## Ag3PS4 [Pmn21]
the study of doping limits (r2SCAN+rVV10, against HSE06's band edges) results
p-type doping limit above the valence-band top: -0.11 eV
n-type doping limit below the conduction-band bottom: 1.00 eV
lower doping limit: -0.11 eV

## (21-2)-oriented Sr3Ga3N5 surface [P-1]
r²SCAN results
surface energy: 0.96 J/m²